Calculated properties

Compound	Case	Theory	Remark	Quadrupole coupling C_Q of ¹⁷O [MHz]
underdense amorphous InGaZnO4 of density 5.53 g/cm³	O atom (bonded to 1 In, 1 Ga and 1 Zn; to 1 In, 1 Ga and 2 Zn without the defect; 1.59 Å from the defect) at interstitial H (charge -1; as a hydroxyl; nearest metals Zn at 2.4 Å, Zn at 2.5 Å, Zn at 2.7 Å, In at 3.2 Å and Ga at 3.3 Å)	HSE06 on r²SCAN geometries	such values missed their lab check; a learned potential made the glass; it may ionize in a larger cell; metals trap two of the electrons, and in HSE06 such forms are almost never as stable as charge +1; includes a lasting rearrangement of the glass	-2.64